First-principles data

At the DFT (PBEsol) level, tetragonal ZrSiO<sub>4</sub> (I4<sub>1</sub>/amd) shows a unit cell dimension a of 6.618 Å, a c of 5.986 Å, a calculated density of 4.644 g/cm^3, a mean nearest-neighbour distance of 1.715 Å, a minimum first-shell distance around O of 1.633 Å and a longest O–X distance (X = first-shell neighbor) of 1.633 Å. When it is measured, a = 6.604, c = 5.98 Å (zircon, natural, 1.2 wt% HfO2) and the density is 4.65 g/cm³ (zircon).